Computed values

When the reaction pyridine → C5H4N* + H* (by C-H scission) on TiN(111) with a full monolayer of O at the next-layer N lattice sites and 1/3 ML H bonded to O (lateral cell area: 0.93 nm²) is calculated with r²SCAN+rVV10 (remark: this method missed its lab check on barriers; from a constrained structure, not a true saddle), the activation barrier (from the adsorbed state) is 3.72 eV and the transition-state energy (relative to the separated reactants) is 2.90 eV. We ran r²SCAN+rVV10 on the reaction C4H9S* → C4H8 + SH* at a full inhibitor layer of butanethiol (bound by BuSH + NH2* → C4H9S* + NH3; 3.4 per nm²) on Si(100)-(2×1), with one NH2 and one H on each dimer, and every NH2 on the same side of the row (1.18 nm² cell) (remark: this method missed its lab check on layers' densities and losses) and found that its activation barrier is 2.61 eV, its reaction energy (to the adsorbed products) is 0.87 eV, its reaction energy (to the separated products) is 1.31 eV and its desorption energy of the gaseous product is 0.44 eV. We ran rev-vdW-DF2//r²SCAN+rVV10 on the etch step *TiF2 + HCl(g) → *TiF2-Cl + H (on 1 O) (HCl splitting its H-Cl bond) on fluorine-covered rutile TiO2(110) slab with 5.2 atop and 5.2 bridge-site F atoms per nm² (initial bond lengths of one Ti at the site: Ti–O 1.86, 1.90, 1.90, 2.02 Å and Ti–F 1.97, 1.97 Å, 1.15 nm² cell) (remark: not checked against measurements; a lower path may exist; a surface atom is also pulled from its site; sensitive to the slab's thickness; the surface is metastable, as it has a lower form) and found that its activation barrier (from the adsorbed state) is 1.40 eV, its transition-state energy (relative to the separated reactants) is 1.23 eV, its reverse barrier is 0.45 eV and its overall barrier (largest rise from any state to a later one) is 1.40 eV. When the reaction NH2* + H* → NH3(g) (recombinative desorption) at two neighbouring top atoms (Ga-NH2 and Ga-H) on H/GaN(0001) (adsorbed H outside the reacting site, 1 Si atom in the nearest like top-layer site not bonded to it) (three out of four top-layer atoms carry H, 1.05 nm² simulation cell) is calculated with r²SCAN+rVV10 (remark: this method missed its lab check on barriers; a higher saddle may lie on the way; the surface rearranged as it relaxed), the activation barrier is 1.81 eV, the reverse barrier (from the adsorbed products) is 0.45 eV and the overall barrier (largest rise from any state to a later one, desorption included) is 2.81 eV.